Crystal  Symmetry  System  Functional  Remark  Work function φ [eV]
(001)-oriented triclinic MnIr₂Ni₆ surface  P-1, #2  10.8 Å film  r2SCAN+rVV10  not the ground state  4.48
(110)-oriented orthorhombic Sc₃PdO surface  Cmcm, #63  6.4 Å film  DFT (r2SCAN)  -  2.82
Zr₆S₃Se₈Cl  -  two-dimensional structure, close pair  hybrid DFT (HSE06)  doubtful  5.04
(100)-oriented tetragonal Ti₂Pt surface  I4/mmm, #139  9.4 Å film  MS-PBEl  -  3.64
(001)-oriented orthorhombic KAgF₃ surface  Pnma, #62  12.0 Å film  r2SCAN+SOC  doubtful: the cells may differ in a second way, such as a distortion that only some of them made, so their differences needn't come from the stated change  6.25
(10-10)-oriented trigonal Ta₂Mo₂CN surface  P-3m1, #164  13.4 Å film  optB88-vdW  -  3.77
NpPd3  P63/mmc  (0001) surface, 21.3 Å film  DFT-PBEsol  -  3.94
Sr₂Ni₃  -  slab model of the (100) surface, about 8 Å thick, with Ba for the outermost Sr  hybrid DFT (HSE06)  doubtful: the cells may be in different spin or electronic states, so their differences needn't come from the stated change  2.18